Q: What does HSE give for Mg2CaBaP2H2 in Imma?
A: The ΔH_mix relative to BaMgPH (P4/nmm) and CaMgPH (P4/nmm) is 11.90 meV/atom.

Task: estimate the HSE result for Mg4Ca3BaP4H4 in I4mm.
Answer: ΔH_mix relative to BaMgPH (P4/nmm) and CaMgPH (P4/nmm) 11.99 meV/atom